Simulation summary

DFT (PBEsol) gives the band of the symmetric Si-C stretch of CH3 bonded to Si (one mode per cell) on amorphous SiO2 with 4.1 Si-CH3 per nm² (1.5 nm² cell) (remark: not checked against measurements; one small patch, and a learned potential made the glass; less sure, as it couples to atoms that were held; rough, from few k-points) an IR intensity per cell summed over both in-plane directions of 13 km/mol.